Within HSE06 on r2SCAN geometries, a Zn atom (bonded to 5 O; to 4 O without the defect; 2.40 Å from the defect) at interstitial H (charge -1; as a hydroxyl; nearest metals Zn at 2.4 Å, Zn at 2.5 Å, In at 2.6 Å, Zn at 3.0 Å and Ga at 3.4 Å) in amorphous InGaZnO4 (remark: such values missed their lab check; a learned potential made the glass; metals trap two of the electrons, and in HSE06 such forms are almost never as stable as charge +1) is found to have a ⁶⁷Zn quadrupole coupling C_Q (eQV_zz/h) of 23.6 MHz.